BaBiS3 (P2_12_12_1) | r2SCAN+rVV10 | distance between nearest sulfur atoms 2.11 angstrom | Bi–S nearest-neighbor distance 2.55 angstrom | Ba–S nearest-neighbor distance 3.09 angstrom